First-principles data

| compound | case | method | remark | result |
|---|---|---|---|---|
| Cu(111) with adsorbed BH$_2$OC(CH$_3$)(CHC(CH$_3$)(O)) | - | r2SCAN+rVV10//rev-vdW-DF2 | the same calculation in rev-vdW-DF2 missed its lab check | adsorption energy E$_{ads}$ (negative = bound) -0.61 eV; E$_{form}$ using BH$_3$, H$_2$O, CH$_4$ and H$_2$ gases as references 3.64 eV |
| atomic O adsorbed on amorphous Si2N2O with 1.7 NH2, 3.4 OH and 3.4 NH per nm² | adsorbate density 0.85 nm^-2 | r2SCAN+rVV10 | not checked against measurements; one small patch, and a learned potential made the glass; the surface is metastable, as it has a lower form; a bond of the surface opens | adsorption energy (negative if bound) -3.46 eV; adsorption energy with respect to 1/2 O$_2$(g) -0.63 eV |
| AlMe2Cl adsorbed on bare tetragonal SrTiO3(001), SrO-ended | coverage 0.83 per nm², intact | RPBE-D3//r2SCAN+rVV10 | not checked against measurements; the real surface's reconstruction is left out; counts from the monomer, though the vapour can be largely dimers | adsorption energy (negative if bound) -3.33 eV |
| NF$_3$ on bare TiO$_2$ anatase (101) | non-dissociative adsorption, θ = 0.86 nm⁻² | RPBE-D3//r2SCAN+rVV10 | not checked against measurements; at best metastable, as a reacted form is lower in r2SCAN+rVV10 | adsorption energy (negative if bound) -0.16 eV |
| InMe3 adsorbed on amorphous Si3N4 with 4.3 NH2 and 4.3 NH per nm² | non-dissociative adsorption, θ = 0.86 nm⁻² | RPBE-D3//r2SCAN+rVV10 | not checked against measurements; one small patch, and a learned potential made the glass; the surface is metastable, as it has a lower form; at best metastable, as a reacted form is lower in r2SCAN+rVV10 | adsorption energy (negative if bound) -1.08 eV |
| AlHI$_2$ adsorbed on the Al/Ir-terminated IrAl(110) surface | - | RPBE//rev-vdW-DF2 | the same calculation in rev-vdW-DF2 missed its lab check; a bond is so stretched that an adsorbate may be little more than its pieces; some starts fell apart, so it may be short-lived | adsorption energy E$_{ads}$ (negative = bound) -2.39 eV; formation energy relative to Al(s), HI(g) and H$_2$(g) -3.84 eV |
| SiI$_2$ on Co/Si-terminated CoSi(100) with 7.7 preadsorbed O atoms/nm² | in-plane cell area 1.17 nm² | optB88-vdW//rev-vdW-DF2 | the same calculation in rev-vdW-DF2 missed its lab check on clean surfaces; the surface itself rearranges; the layer rearranges into a higher form than its reference, and a lower one may exist; the layer has a lower arrangement that the search missed | adsorption energy E$_{ads}$ (negative = bound) -3.13 eV |
| Hf(OtBu)4 adsorbed on bare Mo(110) | coverage 0.65 per nm², intact | rev-vdW-DF2 | the same calculation in r2SCAN+rVV10 missed its lab check | adsorption energy (negative if bound) -2.64 eV |
| CF3 adsorbed on Si(100)-(2×1), with one Cl on each dimer atom | coverage 0.85 per nm², intact | rev-vdW-DF2//r2SCAN+rVV10 | not checked against measurements; a bond of the surface opens | adsorption energy (negative if bound) -0.43 eV |
| H$_2$O adsorbed on W(110)-(2×1)-O with 0.5 ML O in threefold hollows | non-dissociative adsorption, θ = 0.88 nm⁻² | RPA@PBEsol//r2SCAN+rVV10 | not checked against measurements | adsorption energy (negative if bound) -0.56 eV |
| BuSH adsorbed on diamond(100)-(2×1), with one H on each dimer atom | coverage 0.99 per nm², intact | HSE06-D3//r2SCAN+rVV10 | not checked against measurements | adsorption energy (negative if bound) -0.49 eV |
| HF on α-cristobalite SiO$_2$ (101) with 4.9 CH$_3$ groups bonded to Si per square nanometre | non-dissociative adsorption, θ = 0.61 nm⁻² | RPBE-D3//r2SCAN+rVV10 | not checked against measurements | adsorption energy (negative if bound) -0.36 eV |